Calculated properties

With HSE06-D3(BJ)//r²SCAN+rVV10 with a ωB97M-V cluster correction, we obtain for the reaction F* + H* → HF(g) (recombinative desorption) at the two atoms of one dimer (Ge-F and Ge-H) on otherwise Cl-covered Si(001)-2×1 (2.36 nm² cell) (remark: not checked against measurements) an energy of the separated products relative to the initial state of 1.77 eV, a reaction energy to the adsorbed products, before desorption of 1.39 eV and a ΔE for desorption of the volatile product of 0.38 eV.
With rev-vdW-DF2, we obtain for the reaction Hf(CH3O)(MeCp)2(NH2)* → Hf(CH3O)(MeCp)2* + NH2* on Hf/N-terminated HfN(100) (remark: this method puts whole depositions too far uphill) a reaction energy with each species adsorbed separately of 0.52 eV.
With PBE0-D3(BJ) on r²SCAN+rVV10 geometries, we obtain for the reaction Si-N + HCl → Si-Cl + H-N of one molecule with one Si-N bond in hydrogenated a-SiCN containing 21 atom % H (Si46N32C26H28 supercell) (mean over 3 typical bonds) (remark: the same calculation in r2SCAN+rVV10 missed its lab check on reaction energies; the glass is a bond-switching model; this glass's gap and easiest reactions may be those of defects; many such bonds gave no path; at some sites the attacked bond doesn't fully break) an energy change on reaction, starting from the free gas and the gas-free glass (negative when favoured) of 0.69 eV.
Calculations on the reaction Si-CH3 + HBr → Si-Br + CH4 of one molecule with one Si-CH3 bond in organosilicate glass (SiCOH) with one methyl group to three Si (modelled as Si30C10O55H30) (at one 1.83 Å bond picked as typical, with the attacked Si bonded to 3 O and 1 C, and the leaving C to 3 H and 1 Si at angles of 110°, 110° and 112° to the bond) with r²SCAN on r²SCAN+rVV10 geometries (remark: the same calculation in r2SCAN+rVV10 missed its lab check on reaction energies; the glass is a bond-switching model) yield a reaction energy E_rxn (w.r.t. the isolated molecule and bare glass, by-product outgassed, negative if downhill) of -0.90 eV.
With RPBE//rev-vdW-DF2, we obtain for the reaction Ru(PhEt)(chd)* → Ru(PhEt)* + chd* on Ru(10-11) (PhEt: ethylbenzene, chd: 1,3-cyclohexadiene) (remark: this method puts whole depositions too far uphill; an adsorbed state has a lower form, perhaps behind a barrier) a reaction energy with each species adsorbed separately of -2.20 eV.
With r²SCAN+rVV10//rev-vdW-DF2, we obtain for the reaction Ru(chd)* → Ru(cyclo[CH2CHCHCHCHCH])* + H* on Al/Ru-terminated RuAl(110) (chd: 1,3-cyclohexadiene) (remark: this method puts whole depositions too far uphill; an adsorbate's ring lies on the surface, and has nearly left its metal; the slab's lower magnetic state isn't used) a reaction energy with each species adsorbed separately of -0.76 eV.
With HSE06-D3(BJ)//r²SCAN+rVV10, we obtain for the reaction CH3* + H* → CH4(g) (recombinative desorption) at the two atoms of one dimer (Ga-CH3 and As-H) on GaAs(001)-c(4×4)α, otherwise clean (the dimer is the middle one of its block, 1.28 nm² cell) (remark: not checked against measurements; the surface rearranged as it relaxed) a reaction energy including product desorption of -0.18 eV, a reaction energy to the adsorbed products, before desorption of -0.37 eV and an energy cost of desorbing the gaseous product from the surface of 0.19 eV.
With rev-vdW-DF2//r²SCAN+rVV10, we obtain for the reaction Cu(acac)2 → Cu(acac)* + acac* (dissociative adsorption) on bare Co(0001) (0.84 nm² cell) (remark: not checked against measurements) a reaction energy ΔE, separated reactants → product of -2.73 eV and an E(product, best site found) − E(separated reactants) of -2.86 eV.
Calculations on CH3(ads) → CH2(ads) + H(ads) on Al-terminated Ni2Al3(10-11) with rev-vdW-DF2 (remark: not checked against measurements) yield a reaction energy with each species adsorbed separately of -0.02 eV.
With rev-vdW-DF2//r²SCAN+rVV10, we obtain for the reaction GeH3SiH3(g) + H* → GeH3* + SiH4(g) (exchange with a surface group; the two bonds swap partners) at a surface Sn atom next to Ge on H-passivated Ge(001)-(2×1) (2.56 nm² cell) (remark: not checked against measurements; the path's product lies well above the lowest) a reaction energy from separated reactants to separated products of 0.39 eV, a pre-desorption reaction energy, from separated reactants to adsorbed products of 0.25 eV and an energy cost of desorbing the gaseous product from the surface of 0.14 eV.
Calculations on the etch step *TaF2 + *F → TaF3(g) (the Ta is an adatom, and takes F from the terrace) on Ta(110) with 0.8 F/nm² on the terrace (1.23 nm² cell) with r²SCAN+rVV10 (remark: not checked against measurements; a structure isn't fully relaxed) yield a ΔE to the separated products of 4.73 eV, a desorption energy of the gaseous reaction product of 3.86 eV and a desorption energy of the gas-phase product from its most stable adsorbed configuration found of 3.97 eV.
Calculations on the reaction O-H* + BCl3 → O-BCl2* + HCl (first ligand exchange) on hydroxylated monoclinic HfO2(-111), with 2.3 terminal OH, 2.3 bridging OH and 2.3 H2O per nm² (1.31 nm² cell) with r²SCAN+rVV10 (remark: not checked against measurements; other bonds change too) yield a reaction energy from separated reactants to separated products of -1.78 eV.